Crystal & Symmetry & Functional & Result \\
\hline
triclinic InSe$_{3}$ & P1 & r²SCAN+rVV10 & m$_{dh}$* 3.3 m_0; effective density of states in the valence band at 300 K 1.5e+20 per cm³; energy separation between the two highest valence bands 0.65 eV \\
monoclinic O$_{5}$Sb$_{2}$Tl$_{4}$ & Cm & DFT (r2SCAN) & m$_{dh}$* 2.5 m_0; effective density of states in the valence band at 300 K 9.7e+19 per cm³; energy separation between the two highest valence bands 0.33 eV \\
monoclinic AlSe & C2/m & r²SCAN+rVV10 & m$_{dh}$* 0.88 m_0; effective density of states in the valence band at 300 K 2.1e+19 per cm³; energy separation between the two highest valence bands 1.42 eV \\
monoclinic Cl$_{2}$Fe & C2/m & r²SCAN+U+rVV10 & m$_{dh}$* 13 m_0; effective density of states in the valence band at 300 K 1.2e+21 per cm³; separation of the two highest valence bands in the VBM spin channel 0.57 eV \\
MnF4 & Cmce & r²SCAN+U+rVV10 & m$_{dh}$* 8.0 m_0; effective density of states in the valence band at 300 K 5.6e+20 per cm³; separation of the two highest valence bands in the VBM spin channel 0.28 eV \\
orthorhombic Br$_{3}$LiSn & Cmc2$_{1}$ & r²SCAN+rVV10 & m$_{dh}$* 4.2 m_0; effective density of states in the valence band at 300 K 2.2e+20 per cm³; energy separation between the two highest valence bands 0.20 eV \\
monoclinic Cd$_{5}$Cl$_{12}$Ge & C2/m & r²SCAN+rVV10 & m$_{dh}$* 8.4 m_0; effective density of states in the valence band at 300 K 6.1e+20 per cm³; energy separation between the two highest valence bands 1.04 eV \\
monoclinic I$_{4}$PbSn & C2/m & r²SCAN+rVV10 & m$_{dh}$* 1.9 m_0; effective density of states in the valence band at 300 K 6.6e+19 per cm³; energy separation between the two highest valence bands 0.44 eV \\